Calculated properties

## bare TiN(100) vs. a-HfO2, σ(OH) = 6.7 nm⁻², initial uptake of MoO2Cl2 after the inhibitor 3-hexyne (100 Pa; a full layer wherever it stays), precursor pressure at the surface 10 Pa
transition-state theory on optB88-vdW//r²SCAN+rVV10 (no better than guessing on published processes) results
remark: r2SCAN+rVV10 missed its lab check on sticking probabilities; first steps on ideal surfaces, not a film's selectivity; one patch of a glass that a learned potential made; this approach missed its lab check on selectivity; uptake on TiN(100) is rough
log10 of the uptake rate on TiN(100) over that on HfO2 (250 °C): 0.0
log10 of the uptake rate on TiN(100) over that on HfO2 (400 °C): 0.0